Calculated properties

## methylated amorphous SiO2 (a model of SiOCH), with 2.8 Si-CH3 and 1.4 OH per nm², carrying the product of O-H* + Ru(cymene)(chd) → O-Ru(cymene)(chd·H)*, reaction Ru(cymene)(chd·H)* + H2 → RuH(cymene)(chd·H)* + H* (with that H on an atom that held the fragment), 1.45 nm² cell, gas at 10 Pa
transition-state theory on rev-vdW-DF2//r2SCAN+rVV10 results
remark: not checked against measurements; a lower path may exist; one patch of a glass that a learned potential made; the slab may have a lower form; with estimated vibrations
log10 of the rate constant from the adsorbed state in s⁻¹ at 250 °C: 1.5

## a-InGaZnO4 with OH coverage of 6.9 nm⁻², surface Zn atom (bonded to 3 O, and to Cl of the adsorbate; 3.3 Å below the adsorbate-free surface's top heavy atom) beside reacted GaCl3 (split into Cl2Ga (on O) and Cl (on Zn)), coverage 0.86 per nm²
r2SCAN+rVV10 results
remark: one small patch, and a learned potential made the glass; the surface is metastable, as it has a lower form; other products may be lower
distance from Zn to its nearest bonded O neighbour: 1.89 Å
maximum bond distance r_max(Zn–O): 2.13 Å
surface–adsorbate Zn–Cl bond length: 2.28 Å